{"formula": "As2 Li4 O7", "sg": "P-1, No. 2", "xc": "r2SCAN shifted to the HSE06 gap", "refractive index at 589 nm nearly normal to the ab plane": 1.64, "589 nm refractive index along an indicatrix axis inclined at 7° to b": 1.64, "589 nm index of refraction with vibration direction approximately normal to (100)": 1.65}
{"formula": "K4 S8 Sc3 U1", "sg": "R-3m, No. 166", "xc": "r2SCAN", "ΔHf [eV/atom]": -1.96}
{"formula": "Cu3NbTeSe3", "sg": "R3m", "xc": "r2SCAN", "effective mass of holes in the a–b plane [m₀]": 0.77, "c-axis hole effective mass [m₀]": 0.60}
{"formula": "Pd4 Sc1 Sn2 Y1", "sg": "R-3m, No. 166", "xc": "r2SCAN", "average Bader charge of Y [e]": 1.73, "average Bader charge of Sc [e]": 1.63, "average Bader charge of Pd [e]": -0.90, "average Bader charge of Sn [e]": 0.11}
{"formula": "Fe2(C2O4)(HPO4)2·2H2O", "sg": "P-1, No. 2", "xc": "r2SCAN+U+rVV10", "E_hull [meV/atom]": 31, "mass per unit volume [g cm⁻³]": 2.70}
{"formula": "Ca2(O2)F5", "sg": "Cmmm", "xc": "r2SCAN", "calcium electric field gradient (Vzz) [×10²¹ V/m²]": 1.58, "asymmetry parameter of the electric field gradient at Ca": 0.66, "absolute value of the nuclear quadrupole coupling constant of calcium [MHz]": 1.56, "highest zero-field quadrupole resonance frequency of the Ca nuclei [MHz]": 0.318, "oxygen electric field gradient (Vzz) [×10²¹ V/m²]": -14.5, "asymmetry parameter of the electric field gradient at O": 0.02}
{"formula": "Ba2 F1 O3 V1", "sg": "Pmmn, No. 59", "xc": "r2SCAN+U", "electron effective mass along a [m₀]": 1.3, "effective mass of electrons along the crystallographic b axis [m₀]": 27}
{"formula": "SrGa2As2O7", "sg": "R32", "xc": "r2SCAN", "average Bader charge of Sr [e]": 1.72, "average Bader charge of Ga [e]": 1.95, "average Bader charge of As [e]": 1.77, "average Bader charge of O [e]": -1.31}
{"formula": "Eu1 H1 P1 Zn1", "sg": "P63mc, No. 186", "xc": "r2SCAN", "average Bader charge of Eu [e]": 1.41, "average Bader charge of Zn [e]": 0.55, "average Bader charge of P [e]": -1.37, "average Bader charge of H [e]": -0.59}
{"formula": "Ag1 In4 Rh5", "sg": "P4/mmm, No. 123", "xc": "r2SCAN", "ε2^inter(3 eV)": 11, "ε2^inter(5 eV)": 8.5}
{"formula": "Au1 Cl2 K1", "sg": "R-3m, No. 166", "xc": "r2SCAN+rVV10", "electron effective mass [m₀]": 0.59}
{"formula": "Ge1 Sc2 Si1 Ti2", "sg": "P4mm, No. 99", "xc": "r2SCAN", "mass per unit volume [g cm⁻³]": 4.31}